Calculated properties

Calculations on Ti$_2$TaB$_6$ (01-12) [R-3m, no. 166] with r2SCAN meta-GGA yield a surface energy per unit area of 2.7 J/m².
With r2SCAN meta-GGA, we obtain for Ag$_5$CdBeAl$_5$Te$_{12}$ (10-1) [C2, no. 5] a surface energy per unit area of 0.3 J/m².
Calculations on Ta$_{20}$N$_{19}$ (01-12) [R-3m, no. 166] with r2SCAN meta-GGA yield a surface energy per unit area of 3.0 J/m².
Calculations on the (01-3) surface of Cu4O4N [P-1] with r2SCAN+U+rVV10 (remark: may be polar) yield a surface energy per unit area of 0.8 J/m².
With r2SCAN+D4, we obtain for the (100) surface of GeSiSe3 [P21/c] a surface energy per unit area of 0.1 J/m².
Calculations on Cu$_3$(BO$_3$)$_2$ (101) [P-1, no. 2] with r2SCAN+U+rVV10 (remark: perhaps lowered by a distortion) yield a surface energy per unit area of 0.8 J/m².
With r2SCAN+rVV10, we obtain for GdBi$_{17}$Te$_{17}$Se$_{18}$S (11-2) [P1, no. 1] a surface energy per unit area of 0.3 J/m².
Calculations on Hf$_2$MoC$_3$ (131) [C2/m, no. 12] with r2SCAN meta-GGA yield a surface energy per unit area of 1.5 J/m².
With r2SCAN meta-GGA, we obtain for Zr$_{15}$GeO$_{32}$ (110) [I-42m, no. 121] a surface energy per unit area of 1.6 J/m².
With r2SCAN+rVV10, we obtain for LiSn$_2$O$_3$(OH)$_3$ (100) [Cm, no. 8] a surface energy per unit area of 1.0 J/m².
With r2SCAN meta-GGA, we obtain for Nb$_6$Ni$_{16}$Ge$_3$As$_4$ (11-20) [R-3m, no. 166] (no spin) a surface energy per unit area of 1.9 J/m².
With r2SCAN+rVV10, we obtain for a (102)-oriented surface of Cu2MgSiTe4 [I-42m] a surface energy per unit area of 0.5 J/m².
Calculations on ZnAl$_2$Te$_2$Se$_2$ (110) [C2, no. 5] with r2SCAN+rVV10 yield a surface energy per unit area of 0.6 J/m².
With r2SCAN+rVV10, we obtain for the (11-23) surface of AcWN3 [R3c] (remark: may be polar) a surface energy per unit area of 1.9 J/m².
With r2SCAN meta-GGA, we obtain for ordered Ta$_{0.5}$Nb$_{0.5}$N (11-24) [P-6, no. 174] a surface energy per unit area of 2.6 J/m².
Calculations on Rb$_3$BiO (31-1) [Cm, no. 8] with r2SCAN+rVV10 (remark: may be polar) yield a surface energy per unit area of 0.3 J/m².